Computed values

We ran DFT-LDA on Zn$_3$Ni$_2$Rh (space group #123) and found that its ΔE$_f$ is -0.33 eV per atom. When InZnCuBa (space group #160) is calculated with HSE06 hybrid DFT, the ΔE$_f$ is -0.23 eV per atom. When Au$_2$MoTa (space group #65) is calculated with r2SCAN meta-GGA, the ΔE$_f$ is 0.11 eV per atom. When Lu6SeS12 (space group R-3) is calculated with r2SCAN+SOC (remark: doubtful: it includes the strain energy of another functional's geometry), the ΔE$_f$ is -1.70 eV per atom. We ran GAM on Ag$_3$Zr$_2$ (space group #139) and found that its ΔE$_f$ is 0.17 eV per atom. We ran DFT-LDA on Ni$_2$YGeP (space group #107) and found that its ΔE$_f$ is -0.99 eV per atom. When Pd$_2$PtTi (space group #63) is calculated with DFT (PBEsol), the ΔE$_f$ is -0.76 eV per atom. We ran DFT (PBEsol) on InAlCdSeTe$_3$ (space group #1) and found that its ΔE$_f$ is -0.43 eV per atom. When SrAu2MgGe (space group Imm2) is calculated with BEEF-vdW, the ΔE$_f$ is -0.54 eV per atom. We ran RPA@PBEsol on Pd2B (space group I4/mcm) (remark: doubtful: it includes the strain energy of another functional's geometry) and found that its ΔE$_f$ is -0.10 eV per atom. When Zn$_4$Ca (space group #139) is calculated with LAK, the ΔE$_f$ is -0.21 eV per atom. We ran PET-OMat-S (machine-learned potential) on ZnMo$_3$ (space group #223) and found that its ΔE$_f$ is 0.08 eV per atom. We ran LAK on Cr$_2$La$_2$O$_3$S$_2$ (space group #139) (remark: not the ground state; doubtful: it includes the strain energy of another functional's geometry) and found that its ΔE$_f$ is -2.55 eV per atom. When ZnB2O4 (space group #15) is calculated with DFT (PBEsol), the ΔE$_f$ is -2.18 eV per atom. When AlLi$_2$BS$_4$ (space group #82) is calculated with HSE06 hybrid DFT, the ΔE$_f$ is -1.14 eV per atom. We ran r2SCAN meta-GGA on Mn$_4$Mg$_4$Si$_3$Ge (space group #107) (remark: not the ground state) and found that its ΔE$_f$ is -0.23 eV per atom. We ran HSE06 hybrid DFT on Ti2Rh2BiAs (space group P-4m2) and found that its ΔE$_f$ is -0.91 eV per atom. When Ta5ZrC3 (space group P3m1) is calculated with AM05 (remark: doubtful: it includes the strain energy of another functional's geometry), the ΔE$_f$ is -0.62 eV per atom. We ran DFT (PBEsol) on stannite SnHgCu$_2$S$_4$ and found that its ΔE$_f$ is -0.34 eV per atom. When GaInTeS$_2$ (space group #36) is calculated with HSE06+D3(BJ), the ΔE$_f$ is -0.69 eV per atom. When EuBi2O4I (space group P4/mmm) is calculated with MACE-MPA-0 (machine-learned potential), the ΔE$_f$ is -1.84 eV per atom. We ran r2SCAN meta-GGA on In2TiF6 (space group C2/m) (remark: doubtful: it relaxed to a cell whose proportions differ from the given one's by over 8%) and found that its ΔE$_f$ is -2.90 eV per atom. We ran DFT (PBEsol) on Y4Rh4Pb3Si (space group I4mm) and found that its ΔE$_f$ is -0.67 eV per atom. We ran r2SCAN-L on NbTaAl10 (space group P312) and found that its ΔE$_f$ is -0.20 eV per atom. We ran DFT (PBEsol) on Pb$_2$GeSSe$_2$ (space group #44) and found that its ΔE$_f$ is -0.42 eV per atom. We ran LAK on CdSn2As2 (space group R-3m) (remark: doubtful: it includes the strain energy of another functional's geometry) and found that its ΔE$_f$ is 0.03 eV per atom. When Ti$_2$HfC$_2$ (space group #166) is calculated with rVV10 (remark: doubtful: it includes the strain energy of another functional's geometry), the ΔE$_f$ is -0.72 eV per atom. When Au$_5$PtY$_4$Ca$_2$ (space group #139) is calculated with revTPSS (remark: doubtful: it includes the strain energy of another functional's geometry), the ΔE$_f$ is -0.82 eV per atom. We ran r2SCAN meta-GGA on Ca2NiPdIn4 (space group Amm2) and found that its ΔE$_f$ is -0.58 eV per atom. We ran optB86b-vdW on TiW2CN2 (space group Cm) (remark: doubtful: it includes the strain energy of another functional's geometry) and found that its ΔE$_f$ is -0.90 eV per atom. We ran r2SCAN meta-GGA on Zn$_2$Cd$_4$SeS$_3$Te$_2$ (space group #5) and found that its ΔE$_f$ is -0.71 eV per atom. When ordered Ge$_{0.5}$Si$_{5.5}$C (space group #160) is calculated with optB88-vdW (remark: doubtful: it includes the strain energy of another functional's geometry), the ΔE$_f$ is 0.25 eV per atom.